Calculated properties

short-circuited Ru(0001)/Pca2_1-Hf0.5Zr0.5O2(111)/Ru(0001) heterostructure, 6 cation planes thick, ordered alloy, hcp Ru strained to fit the film, abrupt single-domain model, polarization counted from cubic fluorite, polarized from bottom to top, with one added H atom in the top electrode, one per 45 Å², neutral cell
functional: r2SCAN+rVV10
remark: not checked against measurements
formation energy of the added H (relative to H2 at 0 K, uncorrected): 0.13 eV
electron donation from the defect to the bottom electrode (BE) atoms by Bader partitioning: 0.01
number of electrons accepted from the defect by the atoms of the top electrode itself, from Bader charge analysis: -0.18
Bader charge of the added H: -0.18 e
depth of the added H past the electrode's first metal plane: 0.70 Å